Compound, Method, Energy relative to the starting structure [eV]
"GaAs: GaAs with 1 As, 1 Zn and 1 H added, and 2 Ga removed, in charge state −2, structure 855c45", r2SCAN, -3.69
"HfO2: polar orthorhombic HfO2 with 1 C and 3 Si added, and 3 Hf removed, structure d668aa", PBEsol, -0.01
"Si: silicon with 1 Li and 1 H added, and 1 Si removed, in charge state −2, structure e9540c", PBEsol, -0.72
"Al2O3: the α-Al2O3(0001) surface with 2 Cl and 2 H added, structure 9530a8", r2SCAN, -1.88
"SiO2: α-quartz with 2 C and 1 N added, and 2 O removed, in charge state +1, structure 73b4ea", r2SCAN, -1.34
"GaN: GaN with 1 Mg, 2 O and 1 H added, and 1 N removed, in charge state −2, structure 6de7c2", r2SCAN, -1.31
"Cu: the Cu(111) surface with 3 O added, structure f349f3", PBEsol, 0.62
"MoTe2: monolayer MoTe2 with 1 N, 1 O and 1 H added, and 1 Mo removed, structure 5fe65c", PBEsol, -2.65
"ZrO2: monoclinic ZrO2 with 1 C and 2 Si added, and 2 Zr removed, structure 7b5706", r2SCAN, -0.80
"SiC: 4H-SiC with 1 Al and 2 C added, and 2 Si removed, in charge state −1, structure c8959f", PBEsol, -0.43
"Ru: the Ru(0001) surface with 4 Cl added, structure 53188f", PBEsol, -3.17
"BN: monolayer hexagonal BN with 2 B removed, structure 4461d7", PBEsol, 4.20
"CdTe: CdTe with 1 In and 1 P added, and 1 Cd and 2 Te removed, in charge state −2, structure c196c7", r2SCAN, -0.44
"WSe2: monolayer WSe2 with 3 Si added and 2 Se removed, structure df3c56", PBEsol, -0.38
"InP: the InP(110) surface with 2 O and 1 S added, structure a30c05", PBEsol, -3.78
"Ge: germanium with 1 As added and 2 Ge removed, in charge state +1, structure 82f32a", r2SCAN, 0.40